At the LAK on r2SCAN geometries level, an O atom (bonded to 2 Ga and 1 Zn at 1.82 to 2.05 Å) in amorphous Ga-Zn-O with Ga:Zn = 2:1 (defect-free, melt-quenched sample 8) (remark: such values missed their lab check; a learned potential made the glass; the sign means little, as η is near 1) shows a ¹⁷O quadrupolar coupling constant C_Q of 4.46 MHz.
According to HSE06 ΔSCF on r2SCAN geometries, a Zn atom (with a share of the trapped electrons; neighbours O at 1.93, 2.06 and 2.09 Å; nearest metal Ga at 2.47 Å; 1.67 Å from the defect) at an O vacancy holding one H (charge -1; as H on metal; the missing O was bonded to 1 Ga and 3 Zn; nearest metals Zn at 1.7 Å, Ga at 1.8 Å, Zn at 2.1 Å, Zn at 2.1 Å and Ga at 3.4 Å) in amorphous multicomponent oxide with In, Ga and Zn cations in a mole ratio of 1:3:6 (remark: not checked against measurements; a learned potential made the glass; it may ionize in a larger cell; metals trap two of the electrons, and in HSE06 such forms are almost never as stable as charge +1; without the cell's charged background, about 0.2 eV higher per unit of positive charge) has a Zn 2p XPS binding energy shift vs. the mean over Zn atoms in the defect-free film of -0.29 eV.
At the optB88-vdW//rev-vdW-DF2 level, Cl(ads) on tetragonal MoSi2(112) with Si termination and 14.5 F(ads) per nm² already present (supercell area of 1.24 nm²) (remark: the same calculation in rev-vdW-DF2 missed its lab check on clean surfaces; the surface itself rearranges; the layer rearranges into a higher form than its reference, and a lower one may exist; the layer has a lower arrangement that the search missed; may include a further rebuilding of the surface) shows an E_ads (negative if bound) of -3.07 eV and a coverage-induced change in adsorption energy from the clean surface (positive if weaker) of 0.70 eV.
At the harmonic transition-state theory on optB88-vdW//rev-vdW-DF2 level, cyclo[CH(SiI)CHCHCHCH]* → cyclo[CH(Si)CHCHCHCH]* + I* on Co/Si-terminated CoSi2(110) (remark: the same calculation in rev-vdW-DF2 missed its lab check on barriers) shows a log10 of the forward rate constant in s⁻¹ at 200 °C of 12.5, a log10 of the forward rate constant in s⁻¹ at 300 °C of 12.8, a log10 of the forward rate constant in s⁻¹ at 400 °C of 13.1 and a 300 °C reverse rate constant per site at unit coverages, log10(k/s⁻¹) of 8.8.
According to r2SCAN+rVV10 on rev-vdW-DF2 geometries, an ordered monolayer of the phosphonic acid C8H19O3P (R-PO(OH)2 → RPO3H* + ½ H2, R = octyl) on pristine Ru(10-10) (3.49 × 10¹⁴ molecules/cm², 2 per cell) (remark: this kind of calculation missed its lab check; such changes were mostly too negative) has a ΔΦ of -1.20 eV.
According to RPBE on r2SCAN geometries, In at an interstitial site (In(i)) in zirconium carbide ZrC in Fm-3m, cubic (remark: not checked against measurements; it pushes an atom of C off its site) has a dissolution energy of In, referenced to bulk In of 8.27 eV.
According to PBEsol ΔSCF on HSE06 geometries, a Si atom (bonded to 1 P at 2.33 Å, 2 Si at 2.37 to 2.39 Å and 1 Ge at 2.41 Å; bonded to the added P; 4.5 Å into the Si0.75Ge0.25 from the Si0.75Ge0.25/SiO2 interface at the channel's upper face) at P on Si's site with added H (charge 0; 1.9 Å into the Si0.75Ge0.25 from the Si0.75Ge0.25/SiO2 interface at the channel's upper face) in a stack of HfO2/SiO2 on Si0.75Ge0.25(001) strained to Si (remark: atoms' shifts narrowly missed their lab check; one small model of the interface; the alloy is an ordered stand-in; the frozen core made Si's shifts 12% too large in test molecules) has a change in the same atom's Si 2p binding energy on introducing the defect of 0.48 eV, an initial-state term of ΔEB(Si 2p) relative to the same atom in the defect-free model of 0.49 eV and a final-state contribution to the Si 2p core-level shift relative to the same atom without the defect of -0.01 eV.
According to LAK on r2SCAN geometries, B-doped Si3Ge (P-4m2, 0.521% of Si sites substituted, 1.9×10²⁰ cm⁻³) (ordered alloy, periodic array of neutral dopants, site next to 4 Si, undoped r2SCAN lattice, site symmetry -42m, no SOC) (remark: not checked against measurements; another form is close in energy, and other methods may prefer it) has an impurity potential seen by holes 0.08 eV from EV at a crystal momentum transfer of 0.40 Å⁻¹ (rms matrix element × V_cell) of 100 eV Å³.
According to r2SCAN ΔSCF on r2SCAN+rVV10 geometries, an N atom (bonded to H and 2 Si) of intact adsorbed SiMe3(NHSiMe3) on fluorinated m-HfO2(001) with 7.6 bridging F/nm² (areal coverage of 0.95 per square nanometer) (remark: its lab check passed, but had no case like this; one of several forms of this termination; the surface is metastable, as it has a lower form) has a N 1s core-level binding energy (CLBE, from the surface's pre-adsorption vacuum level, aligned to one measured peak) of 403.15 eV.
According to RPBE//rev-vdW-DF2, the reaction Ni(CH2CHCH2)(Cp)* → Ni(Cp)* + CH2CHCH2* on Al/Ni-terminated NiAl(110) precovered with 5.3 CH3 per nm² (0.94 nm² cell) (remark: DFT didn't follow the whole path; the reactant is unbound in this method, so this means little) has a reaction barrier measured from the adsorbed reactant of 1.72 eV.
According to RPBE on r2SCAN geometries, Rh migration by the interstitial mechanism in Ta in Im-3m (remark: not checked against measurements; activation energies built on it missed their lab check) has a migration energy along [010] of 0.06 eV and a migration energy for three-dimensional diffusion of 0.06 eV.
According to LC-ωPBE-D3(BJ)/SMD//B3LYP-D4, the aqueous cleavage of the Si-O bond of Si(OH)3-OSi(OSiH3)3 (a cluster model of SiO2) by water (helped by H3PO4) (3 further explicit waters, etchant at 1 mol/L, associative path) (remark: this method missed its lab check) has a G_rel of the reactant complex (RC) at 25 °C, with the infinitely separated reactants set to zero of 11.1 kJ mol⁻¹, a free energy of the Si–O bond-forming transition state TS1 relative to the isolated reactants at 25 °C of 64.3 kJ mol⁻¹, a ΔG(separated reactants → intermediate adduct) at 25 °C of 53.8 kJ mol⁻¹, a ΔG_TS2 (Si-O breaking + 2 H transfers, T = 25 °C, relative to the free reactants) of 61.6 kJ mol⁻¹ and a Gibbs free energy change from the separated reactants to the product complex at 25 °C of 30.7 kJ mol⁻¹.
According to r2SCAN+rVV10, yttrium- and silicon-doped Pca2_1 ZrO2 with the two dopants on 12.5% and 6.25% of the cation sites respectively and 3.12% of the O sites vacant for charge compensation (unstressed, disorder represented by a single Zr26Y4Si2O62 quasirandom cell) has a mean static dielectric constant at fixed strain of 30.4, a static dielectric constant for E ∥ a (long axis), clamped cell of 21.9, an ε22^S (static) of 26.8 and a static dielectric tensor component ε33 at fixed strain, with 3 along the polar axis c of 42.7.
According to RPBE//rev-vdW-DF2, the reaction TiI4* + Al* → TiI3* + AlI* on Al-terminated Al3Ti(110) precovered with 17.1 Al per nm² (supercell area of 1.4 nm²) (remark: an adsorbed state may be short-lived; it may split as it lands; the surface itself rearranges; the layer rearranges into a higher form than its reference, and a lower one may exist; only an estimate, as no saddle converged; the top lies below the separated reactants or products) has an activation energy relative to the separately adsorbed reactants of -0.05 eV.
According to r2SCAN+rVV10, the band of the rock of CH3 bonded to C (mixed with the C-C stretch of CH3 bonded to C; the 3rd highest in wavenumber of 3 such; one mode per cell) at the reacting site after the step O-H* + SiMe3(NEt2) → O-SiMe2(NEt2)* + CH4 on α-cristobalite SiO2(101) slab bearing 4.9 single silanols (≡Si-OH) per square nanometer of surface (1.6 nm² surface cell) (remark: such values missed their lab check in r2SCAN+rVV10; the product may have lower forms) has a harmonic vibrational frequency of 1090 1/cm.
According to DFT (PBEsol), diffusion of the pair of substitutional Mg and a vacancy on Si sites along the (110) twin boundary in MnP-type NiSi (remark: not checked against measurements) has a migration barrier along [001] of 1.97 eV, a migration barrier along [1-10] of 1.97 eV, a migration barrier along the easiest direction, referenced to bulk of 0.57 eV and a migration barrier in the easiest direction minus the bulk's, plus the segregation energy of -0.67 eV.